Calculated properties

## ZrMoC2 (R-3m)
optB88-vdW results
cell volume per atom: 11.6 A^3/atom

## Ni₂CaAs₂ (No. 139)
r²SCAN results
remark: doubtful: it includes the strain energy of another functional's geometry
ΔEf: -0.72 eV atom⁻¹